Calculated properties

Formula & Symmetry & System & Functional & Remark & Work function φ [eV] \\
\hline
hexagonal ScCo₆Ge₆ & P6/mmm & (101̄1) surface plane, 3.8 Å film & HSE & - & 4.58 \\
Ir₂Pt & - & (010)-oriented film, about 12 Å thick, with Co for the outermost Ir & r²SCAN & doubtful & 4.96 \\
tetragonal WPt₄ & I4/m & (110) surface plane, 13.2 Å film & r²SCAN+D3(BJ)-ATM+SOC & - & 5.08 \\
Sc4InSnC2 & P-6m2 & (11-20) surface, 6.6 Å film & GGA-PBEsol & - & 2.83 \\
tetragonal V₃Rh₂Pt & P4/mmm & (110) surface plane, 5.7 Å film & GGA-PBEsol & - & 4.78 \\
ZrAu₂Ga & - & (110)-oriented film, about 9 Å thick & HSE & doubtful: this k-mesh is coarse for a metal & 4.74 \\
tetragonal Nb₃In & P4/mmm & (110) surface plane, 12.0 Å film & HSE & - & 4.69 \\
tetragonal Mg₄ZrZn₅ & P4/mmm & (110) surface plane, 6.8 Å film & r²SCAN+D3(BJ) & - & 3.99 \\
monoclinic V₂MoTe₆ & C2/m & two-dimensional crystal, 1 layer & r²SCAN+D3(BJ) & - & 4.79 \\
monoclinic Pt₂Ni₅Ga₂ & C2/m & (110) surface plane, 10.1 Å film & GGA-PBEsol & - & 5.03 \\
monoclinic Ca₂AuGe₂ & C2/m & (010) surface plane, 4.4 Å film & optB88-vdW & - & 3.21 \\
YRu₂GeSi & - & (100)-oriented film, about 8 Å thick, with Fe for the outermost Ru & HSE & doubtful: this k-mesh is coarse for a metal & 4.15 \\
HfNbMnCo & F-43m & (110) surface, 4.3 Å film & optB88-vdW & doubtful & 3.75 \\
V4Mo & - & (0001) film, about 9 Å thick ({111} on the underlying cubic axes) & r²SCAN & - & 3.70 \\
La₃Pd₆Zn₂Al & - & (101̄0)-oriented film, about 10 Å thick (on the ordered crystal's own axes), with Sc for the outermost La & HSE & doubtful: the cells may differ in a second way, such as a distortion that only some of them made, so their differences needn't come from the stated change & 4.07 \\
WIr3Co2 & - & (110) film, about 8 Å thick (on the ordered crystal's own axes), with Cu for the outermost Co & r²SCAN & doubtful & 4.83 \\
tetragonal CrPd₄ & I4/m & (001) surface plane, 5.8 Å film & GGA-PBEsol & not the ground state & 4.93 \\
Y₂AuSi₂ & - & (100)-oriented film, about 10 Å thick (on the ordered crystal's own axes) & r²SCAN & - & 3.05 \\
tetragonal Ni₂CuAl & I4̄m2 & (100) surface plane, 5.3 Å film & optB88-vdW & - & 4.57 \\
Cs2TaBr6 & P-3m1 & (0001) surface, 6.3 Å film & WC & - & 3.36 \\
La2NiAu2 & C2/m & (010) surface, 8.0 Å film & TASK & - & 2.58 \\
rhombohedral Mg₂Hf₂Pt₃ & R3̄m & (101̄1) surface plane, 11.7 Å film & r²SCAN+D3(BJ)-ATM & - & 3.30 \\
orthorhombic trinickel aluminide & Pmmn & (001) surface plane, 12.8 Å film & GGA-PBEsol & - & 4.88 \\
BaSr2Zn4 & Immm & (100) surface, 6.6 Å film & r²SCAN+SOC & - & 2.97 \\